Simulation summary

At the ωB97M-V//r²SCAN+rVV10 level, tricarbonyl(trimethylenemethane)ruthenium adsorbed on a full inhibitor layer of 1,2-ethanedithiol (bound by ethanedithiol + NH2* → C2H5S2* + NH3; 3.4 per nm²), less one molecule per cell, on amorphous Si3N4 with 4.3 NH2 and 4.3 NH per nm² (1.16 nm² cell) (remark: not checked against measurements; one patch of a glass that a learned potential made; the reference layer relaxed to a lower form; the slab has a lower form) shows a molecular adsorption energy (negative if bound) of -0.90 eV.

At the rev-vdW-DF2//r²SCAN+rVV10 level, the reaction [C6H6N]* + MoCl5 → Cl* + [C6H6N]MoCl4 at a full inhibitor layer of aniline (bound by aniline + OH* → C6H6N* + H2O; 3.3 per nm²) on hydroxylated (0001) surface of hexagonal La₂O₃ with 10.0 OH groups per nm² (1.20 nm² periodic slab model) (remark: not checked against measurements; from a constrained structure, not a true saddle; the constraint may raise the top; the slab has a lower form; the surface has many forms, and lower ones may exist) shows a transition-state energy (relative to the separated reactants) of -0.48 eV.

According to transition-state theory on r²SCAN+rVV10, the reaction Hf(MeCp)2Me(OMe) → Hf(MeCp)2(OMe)* + Me* (Hf(MeCp)2Me(OMe) = methoxo(methyl)bis(methylcyclopentadienyl)hafnium) on HfO₂ (amorphous, bare surface) (cell footprint 1.19 nm², gas pressure set to 10 Pa) (remark: this method missed its lab check on sticking probabilities; crowded by its periodic images; no saddle was found; one patch of a glass that a learned potential made; the adsorbed molecule has a nearly broken bond) has a log10 of the forward rate per site in s⁻¹, ignoring the reverse reaction (250 °C) of 4.1.

At the HSE06-D3(BJ)//r²SCAN+rVV10 level, the reaction MoO2Cl2 → MoO2Cl* + Cl* at a full inhibitor layer of 3-hexyne (bound by hexyne + H* → C6H11*; 2.8 per nm²), less one molecule per cell, on wurtzite CoO(0001) with 5.7 bridging OH per nm² (a model of cobalt's native oxide) (1.40 nm² cell) (remark: not checked against measurements; a surface atom is drawn up, over an unknown barrier; the reference layer relaxed to a lower form) shows a reaction energy (from the separated reactants to the adsorbed products) of -2.43 eV.

According to transition-state theory on optB88-vdW//r²SCAN+rVV10, MoO2Cl2 adsorbed on a full inhibitor layer of p-toluidine (bound by toluidine → C7H8N* + ½ H2; 5.6 per nm²) on clean TiN(100) surface (cell footprint 1.78 nm², gas pressure set to 10 Pa) (remark: not checked against measurements; with estimated vibrations) has a log10 of the equilibrium fractional coverage by the intact molecule, ignoring reactions (400 °C) of -9.0.

According to optB88-vdW//r²SCAN+rVV10, the reaction Ru(EtCp)2 → C14H17Ru* + H* (by C-H scission; Ru(EtCp)2 = bis(ethylcyclopentadienyl)ruthenium) at a full inhibitor layer of (diethylamino)trimethylsilane (bound by SiMe3(NEt2) → SiC7H18N* + ½ H2; 1.9 per nm²), less one molecule per cell, on pristine Ru(0001) (1.57 nm² periodic slab model) (remark: not checked against measurements; the inhibitors move aside, over an unknown barrier) has a reaction energy (from the separated reactants to the adsorbed products) of -2.02 eV.

At the transition-state theory on optB88-vdW//r²SCAN+rVV10 level, the reaction CCTBA → Co2(CO)5(C6H10)* + CO (CCTBA = dicobalt hexacarbonyl tert-butylacetylene) on amorphous SiO₂ with a methylated surface, used as a model of SiOCH, having 2.8 Si-CH₃ and 1.4 OH per square nanometer (cell footprint 1.45 nm², gas pressure set to 10 Pa) (remark: r2SCAN+rVV10 missed its lab check on sticking probabilities; from a constrained structure, not a true saddle; one patch of a glass that a learned potential made; the slab may have a lower form; with estimated vibrations) shows a Arrhenius activation energy of the reaction from the adsorbed state (250 °C) of 1.49 eV, a log10 of the rate constant of the reaction from the adsorbed state in s⁻¹ (250 °C) of -2.9 and a log10 of the reaction probability per collision (250 °C) of -13.1.

According to transition-state theory on optB88-vdW//r²SCAN+rVV10 (no better than guessing on published processes), the initial uptake of (cyclopentadienyl)indium with no inhibitor on clean molybdenum (110) versus OH-terminated amorphous HfO₂ (6.7 OH/nm²) (p_precursor = 10 Pa) (remark: r2SCAN+rVV10 missed its lab check on sticking probabilities; first steps on ideal surfaces, not a film's selectivity; one patch of a glass that a learned potential made; the limits are for a further step that takes 1 s or no time; this approach missed its lab check on selectivity; uptake on Mo(110) may be too high) has a lower limit of log10 of the uptake rate on Mo(110) over that on HfO2 (150 °C) of 0.7, a lower limit of log10 of the uptake rate on Mo(110) over that on HfO2 (250 °C) of 1.3, a upper limit of log10 of the uptake rate on Mo(110) over that on HfO2 (150 °C) of 1.9 and a upper limit of log10 of the uptake rate on Mo(110) over that on HfO2 (250 °C) of 2.3.